First-principles data

| crystal | space group | case | theory | result |
|---|---|---|---|---|
| Sr2Ag2PSb | P-6m2, #187 | - | BEEF-vdW | calculated band gap Eg 0.00 eV |
| Zn2Ti2SnO8 | C2/m, #12 | - | r2SCAN+rVV10 | hole conductivity effective mass (directional harmonic mean) 1.648 mₑ |
| HfZr5C3N3 | Cm, #8 | -3.6% (001) biaxial strain | GGA-PBEsol | density of states within about 0.4 eV of the Fermi energy 0.300 states/eV per atom; energy relative to the unstrained structure 55.07 meV atom⁻¹; average in-plane normal stress (+ tensile, − compressive) -21.29 GPa |
| GaIn5As3Sb3 | Pmm2, #25 | [100] axis strained uniaxially by +1.2% | N12 | energy relative to the unstrained structure 0.883 meV atom⁻¹; uniaxial stress σ (positive in tension) 0.811 GPa |
| NaScAg2Cl6 | R3, #146 | - | DD-r2SCANH | calculated direct band gap 5.824 eV |
| AuAl3In2Se8 | P-4, #81 | constrained to the AgAl3In2Se8 lattice | HLE16 | electron effective mass m* 0.30 mₑ |
| Y2Zn17 | R-3m, #166 | -1.2% (0001) biaxial strain | GGA-PBEsol | density of states within about 0.4 eV of the Fermi energy 0.233 states/eV per atom; energy relative to the unstrained structure 3.846 meV atom⁻¹; average in-plane normal stress (+ tensile, − compressive) -2.831 GPa |
| Sc6SnGeS4 | C2/m, #12 | [010] axis strained uniaxially by +1% | r²SCAN | lattice parameter a 20.06 Å; b-axis lattice constant 3.767 Å; c-axis length 6.560 Å; volumetric mass density 4.175 g/cm^3; average nearest-neighbour interatomic distance 2.646 Å; shortest Ge nearest-neighbour distance 2.711 Å |